Calculated properties

We ran r2SCAN+rVV10 on the etch step (*N)SiF3 + CHF3(g) → *N(CHF2) + SiF4(g) (CHF3 breaking the last Si-N back bond; once the site has reacted with 2 HF) on NH2/NH-terminated β-Si3N4(0001) (6.0 NH2/nm², 6.0 NH/nm²) (simulation box with 1.50 nm² in-plane area) and found that its interatomic distance between the newly bonded N and C atoms in the product is 1.39 angstrom.